Computed values

single-layer NbOBr$_{2}$ with the NbOI$_{2}$-type structure, biaxial strain ε = +1%, relaxation started from a polar configuration by r2SCAN (remark: the same calculation in r2SCAN+rVV10 missed its lab check) → polar displacement of the metals along the metal-oxygen chain axis 0.162 Å